Calculated properties

When PdAu4In2 (space group Cmmm) is calculated with DFT (r2SCAN), the average volume of palladium atoms by Bader partitioning is 17.1 Å³, the average volume of gold atoms by Bader partitioning is 20.8 Å³ and the average volume of indium atoms by Bader partitioning is 17.4 Å³.
We ran DFT (r2SCAN) on Cu6Zn2Sn (space group C2/m) and found that its average volume of copper atoms by Bader partitioning is 12.5 Å³, its average volume of zinc atoms by Bader partitioning is 12.4 Å³ and its average volume of tin atoms by Bader partitioning is 18.9 Å³.
We ran DFT (r2SCAN) on SrAgIn2 (space group R-3m) and found that its average volume of strontium atoms by Bader partitioning is 22.5 Å³, its average volume of silver atoms by Bader partitioning is 26.1 Å³ and its average volume of indium atoms by Bader partitioning is 33.0 Å³.
We ran DFT (r2SCAN) on CuRh2Se4 (space group Fd-3m) and found that its average volume of copper atoms by Bader partitioning is 15.4 Å³, its average volume of rhodium atoms by Bader partitioning is 15.2 Å³ and its average volume of selenium atoms by Bader partitioning is 22.7 Å³.
When NH4BAsO4F (space group Cc) is calculated with r2SCAN+rVV10, the average volume of nitrogen atoms by Bader partitioning is 14.1 Å³, the average volume of hydrogen atoms by Bader partitioning is 2.6 Å³, the average volume of boron atoms by Bader partitioning is 1.1 Å³, the average volume of arsenic atoms by Bader partitioning is 7.7 Å³, the average volume of oxygen atoms by Bader partitioning is 15.3 Å³ and the average volume of fluorine atoms by Bader partitioning is 15.1 Å³.
We ran DFT (r2SCAN) on LaAs5 (space group P21/m) and found that its average volume of lanthanum atoms by Bader partitioning is 23.2 Å³ and its average volume of arsenic atoms by Bader partitioning is 25.3 Å³.
We ran r2SCAN+rVV10 on PbHS (space group P21/c) and found that its average volume of lead atoms by Bader partitioning is 28.7 Å³, its average volume of hydrogen atoms by Bader partitioning is 9.2 Å³ and its average volume of sulfur atoms by Bader partitioning is 28.7 Å³.
We ran DFT (r2SCAN) on LiBi2IrO6 (space group P21/c) and found that its average volume of lithium atoms by Bader partitioning is 3.3 Å³, its average volume of bismuth atoms by Bader partitioning is 17.4 Å³, its average volume of iridium atoms by Bader partitioning is 11.2 Å³ and its average volume of oxygen atoms by Bader partitioning is 12.9 Å³.
We ran r2SCAN+rVV10 on TlSb2Cl7 (space group P-1) and found that its average volume of thallium atoms by Bader partitioning is 30.9 Å³, its average volume of antimony atoms by Bader partitioning is 20.5 Å³ and its average volume of chlorine atoms by Bader partitioning is 30.7 Å³.
When W2Ru5Ir (space group Amm2) is calculated with DFT (r2SCAN), the average volume of tungsten atoms by Bader partitioning is 12.9 Å³, the average volume of ruthenium atoms by Bader partitioning is 14.1 Å³ and the average volume of iridium atoms by Bader partitioning is 16.3 Å³.
We ran DFT (r2SCAN) on V4MoRu3 (space group Pmmm) and found that its average volume of vanadium atoms by Bader partitioning is 9.6 Å³, its average volume of molybdenum atoms by Bader partitioning is 16.5 Å³ and its average volume of ruthenium atoms by Bader partitioning is 17.9 Å³.
When Ba8Ag5Au (space group I-4) is calculated with DFT (r2SCAN), the average volume of barium atoms by Bader partitioning is 33.7 Å³, the average volume of silver atoms by Bader partitioning is 46.1 Å³ and the average volume of gold atoms by Bader partitioning is 46.5 Å³.
We ran r2SCAN+U on neodymium cuprate (Nd2CuO4) (space group Cmce) and found that its average volume of neodymium atoms by Bader partitioning is 16.4 Å³, its average volume of copper atoms by Bader partitioning is 8.2 Å³ and its average volume of oxygen atoms by Bader partitioning is 12.7 Å³.
When Sc5CoPt4 (space group P4/mmm) is calculated with DFT (r2SCAN), the average volume of scandium atoms by Bader partitioning is 10.2 Å³, the average volume of cobalt atoms by Bader partitioning is 21.0 Å³ and the average volume of platinum atoms by Bader partitioning is 25.3 Å³.
When potassium dibromotetranitroplatinate(IV) (K2Pt(NO2)4Br2) (space group P21/c) is calculated with DFT (r2SCAN), the average volume of potassium atoms by Bader partitioning is 20.0 Å³, the average volume of platinum atoms by Bader partitioning is 14.9 Å³, the average volume of nitrogen atoms by Bader partitioning is 7.4 Å³, the average volume of bromine atoms by Bader partitioning is 35.5 Å³ and the average volume of oxygen atoms by Bader partitioning is 15.8 Å³.
When Rb2As2P (space group Fmmm) is calculated with r2SCAN+rVV10, the average volume of rubidium atoms by Bader partitioning is 29.9 Å³, the average volume of arsenic atoms by Bader partitioning is 35.5 Å³ and the average volume of phosphorus atoms by Bader partitioning is 35.5 Å³.
When Ca2NiTa2O8 (space group C2/c) is calculated with r2SCAN+U, the average volume of calcium atoms by Bader partitioning is 11.3 Å³, the average volume of nickel atoms by Bader partitioning is 9.6 Å³, the average volume of tantalum atoms by Bader partitioning is 9.6 Å³ and the average volume of oxygen atoms by Bader partitioning is 13.2 Å³.
We ran DFT (r2SCAN) on NbCo7 (space group Fm-3m) and found that its average volume of niobium atoms by Bader partitioning is 12.1 Å³ and its average volume of cobalt atoms by Bader partitioning is 11.5 Å³.
When LiTlPdO4 (space group Imma) is calculated with DFT (r2SCAN), the average volume of lithium atoms by Bader partitioning is 3.9 Å³, the average volume of thallium atoms by Bader partitioning is 16.4 Å³, the average volume of palladium atoms by Bader partitioning is 11.0 Å³ and the average volume of oxygen atoms by Bader partitioning is 15.0 Å³.
We ran DFT (r2SCAN) on Ca5Pd4Zn (space group P4/mmm) and found that its average volume of calcium atoms by Bader partitioning is 13.9 Å³, its average volume of palladium atoms by Bader partitioning is 30.1 Å³ and its average volume of zinc atoms by Bader partitioning is 30.4 Å³.
When SrInSn (space group P-6m2) is calculated with DFT (r2SCAN), the average volume of strontium atoms by Bader partitioning is 22.4 Å³, the average volume of indium atoms by Bader partitioning is 34.7 Å³ and the average volume of tin atoms by Bader partitioning is 39.5 Å³.
When La2Fe9Al (space group Cmmm) is calculated with DFT (r2SCAN), the average volume of lanthanum atoms by Bader partitioning is 20.6 Å³, the average volume of iron atoms by Bader partitioning is 15.3 Å³ and the average volume of aluminum atoms by Bader partitioning is 12.7 Å³.
We ran DFT (r2SCAN) on CaPdGa2 (space group Cmcm) and found that its average volume of calcium atoms by Bader partitioning is 13.5 Å³, its average volume of palladium atoms by Bader partitioning is 22.7 Å³ and its average volume of gallium atoms by Bader partitioning is 19.8 Å³.
When Ni(N2H4)3(NO3)2 (space group P-3c1) is calculated with r2SCAN+rVV10, the average volume of nickel atoms by Bader partitioning is 9.3 Å³, the average volume of oxygen atoms by Bader partitioning is 14.4 Å³, the average volume of nitrogen atoms by Bader partitioning is 9.6 Å³ and the average volume of hydrogen atoms by Bader partitioning is 2.9 Å³.